DFT results

SiCl₄ adsorption on isolated single-layer h-BN without a substrate (undissociated, 0.74 molecules/nm²) was studied in r2SCAN+rVV10, where its shortest non-bonded adsorbate Cl to surface B distance equals 3.56 Å and its maximum adsorption-induced Si–Cl bond length change equals 0.001 Å.